DFT results

compound & symmetry & case & method & remark & defect formation enthalpy ΔH$_{f}$ [eV] \\
\hline
SnNiAuIn & P3m1 & neutral missing Ni atom ($\mathrm{V_{Ni}}$) (next to 2 Au and 6 Sn), 36-atom supercell, referenced to the pure elements & HSE & doubtful: it includes the strain energy of another functional's geometry & 1.10 \\
Ti2TaSb & P42/mmc & neutral Ti-on-Sb antisite, 32-atom cell, from the pure elements & rev-vdW-DF2 & doubtful: it includes the strain energy of another functional's geometry & 0.50 \\